In0.9375Al0.0625As0.9375Sb0.0625–In0.8125Al0.1875As0.75Sb0.25 heterointerface, strained to GaSb (001) by HSE06 with spin–orbit coupling → conduction band offset (In0.8125Al0.1875As0.75Sb0.25 relative to In0.9375Al0.0625As0.9375Sb0.0625) 0.208 eV, valence band offset (In0.9375Al0.0625As0.9375Sb0.0625 relative to In0.8125Al0.1875As0.75Sb0.25) -0.0723 eV, calculated band gap Eg of In0.9375Al0.0625As0.9375Sb0.0625 0.298 eV, calculated band gap Eg of In0.8125Al0.1875As0.75Sb0.25 0.434 eV
In0.1875Al0.0625Ga0.75As–In0.0625Al0.3125Ga0.625As heterointerface, strained to GaAs (001) by HSE06 with spin–orbit coupling → conduction band offset (In0.0625Al0.3125Ga0.625As relative to In0.1875Al0.0625Ga0.75As) 0.326 eV, valence band offset (In0.1875Al0.0625Ga0.75As relative to In0.0625Al0.3125Ga0.625As) 0.198 eV, calculated band gap Eg of In0.1875Al0.0625Ga0.75As 1.12 eV, calculated band gap Eg of In0.0625Al0.3125Ga0.625As 1.65 eV
In0.9375Al0.0625As0.875Sb0.125–InSb0.25As0.75 heterointerface, strained to GaSb (001) by HSE06 with spin–orbit coupling → conduction band offset (InSb0.25As0.75 relative to In0.9375Al0.0625As0.875Sb0.125) -0.0279 eV, valence band offset (In0.9375Al0.0625As0.875Sb0.125 relative to InSb0.25As0.75) -0.164 eV, calculated band gap Eg of In0.9375Al0.0625As0.875Sb0.125 0.250 eV, calculated band gap Eg of InSb0.25As0.75 0.0587 eV
In0.1875Al0.25Ga0.5625N–Al0.875In0.125N heterointerface, strained to GaN (0001) by HSE06 with spin–orbit coupling → conduction band offset (Al0.875In0.125N relative to In0.1875Al0.25Ga0.5625N) 0.870 eV, calculated band gap Eg of In0.1875Al0.25Ga0.5625N 3.03 eV, calculated band gap Eg of Al0.875In0.125N 4.34 eV
germanium–Sn0.09375Si0.90625 heterointerface, strained to Si0.25Ge0.75 (001) by HSE06 with spin–orbit coupling → conduction band offset (Sn0.09375Si0.90625 relative to Ge) -0.540 eV, valence band offset (Ge relative to Sn0.09375Si0.90625) 0.543 eV, calculated band gap Eg of Ge 0.704 eV
Ga0.75In0.25Sb–Ga0.5Al0.5Sb heterointerface, strained to In0.125Al0.875Sb (001) by HSE06 with spin–orbit coupling → conduction band offset (Ga0.5Al0.5Sb relative to Ga0.75In0.25Sb) 0.546 eV, valence band offset (Ga0.75In0.25Sb relative to Ga0.5Al0.5Sb) 0.213 eV, calculated band gap Eg of Ga0.75In0.25Sb 0.323 eV, calculated band gap Eg of Ga0.5Al0.5Sb 1.08 eV
In0.625Ga0.375As/In0.625Ga0.375As0.0625P0.9375 on In0.625Al0.375As(001) by HSE06 with spin–orbit coupling → conduction band offset (In0.625Ga0.375As0.0625P0.9375 relative to In0.625Ga0.375As) 0.441 eV, valence band offset (In0.625Ga0.375As relative to In0.625Ga0.375As0.0625P0.9375) 0.230 eV, calculated band gap Eg of In0.625Ga0.375As 0.514 eV, calculated band gap Eg of In0.625Ga0.375As0.0625P0.9375 1.19 eV
AlSb0.1875As0.8125–Ga0.0625Al0.9375P heterointerface, strained to GaAs (001) by HSE06 with spin–orbit coupling → conduction band offset (Ga0.0625Al0.9375P relative to AlSb0.1875As0.8125) -0.385 eV, valence band offset (AlSb0.1875As0.8125 relative to Ga0.0625Al0.9375P) 0.720 eV, calculated band gap Eg of AlSb0.1875As0.8125 1.54 eV, calculated band gap Eg of Ga0.0625Al0.9375P 1.87 eV
Ga0.875In0.125As–Al0.0625Ga0.9375As0.5625P0.4375 heterointerface, strained to GaAs (001) by HSE06 with spin–orbit coupling → conduction band offset (Al0.0625Ga0.9375As0.5625P0.4375 relative to Ga0.875In0.125As) 0.423 eV, valence band offset (Ga0.875In0.125As relative to Al0.0625Ga0.9375As0.5625P0.4375) 0.223 eV, calculated band gap Eg of Ga0.875In0.125As 1.09 eV, calculated band gap Eg of Al0.0625Ga0.9375As0.5625P0.4375 1.73 eV
AgNbO3/K0.5Ag0.5Nb0.75Sb0.25O3 on AgNbO3(001) by a dielectric-dependent hybrid with spin–orbit coupling (remark: this method failed a lab check: barrier for electrons) → conduction band offset (K0.5Ag0.5Nb0.75Sb0.25O3 relative to AgNbO3) 0.0481 eV
Ga0.3125Al0.6875N–Ga0.4375Al0.5625N heterointerface, strained to AlN (0001) by HSE06 with spin–orbit coupling → conduction band offset (Ga0.4375Al0.5625N relative to Ga0.3125Al0.6875N) -0.189 eV, calculated band gap Eg of Ga0.3125Al0.6875N 4.80 eV, calculated band gap Eg of Ga0.4375Al0.5625N 4.54 eV
Ga0.75Al0.25Sb–In0.875Al0.125As0.5625Sb0.4375 heterointerface, strained to AlAs0.125Sb0.875 (001) by HSE06 with spin–orbit coupling → conduction band offset (In0.875Al0.125As0.5625Sb0.4375 relative to Ga0.75Al0.25Sb) -0.744 eV, valence band offset (Ga0.75Al0.25Sb relative to In0.875Al0.125As0.5625Sb0.4375) 0.134 eV, calculated band gap Eg of Ga0.75Al0.25Sb 0.885 eV, calculated band gap Eg of In0.875Al0.125As0.5625Sb0.4375 0.275 eV